When Si at the Ga position in AlGa7Sb8 [F-43m] (site 4a at 0 0 0, in the growth that favours it most) is calculated with r2SCAN+rVV10 with HSE06 band edges, the formation energy in the +1 charge state with the Fermi level at the valence band maximum is 0.34 eV, the formation energy in the 0 charge state with the Fermi level at the valence band maximum is 1.26 eV and the formation energy in the -1 charge state with the Fermi level at the valence band maximum is 2.64 eV.